Simulation summary

1. ZnO (zinc oxide), point defect N<sub>i</sub>, charge +1, spin 1, about Cs symmetry, nucleus: Zn with 4 O at 1.92 to 2.13 Å, 2.85 Å from the atom with the most spin: HSE06 (remark: the isotropic part lacks core polarization) principal ⁶⁷Zn hyperfine value (smallest in size) 1.51 MHz, principal ⁶⁷Zn hyperfine value (middle in size) 1.82 MHz, principal ⁶⁷Zn hyperfine value (largest in size) 4.60 MHz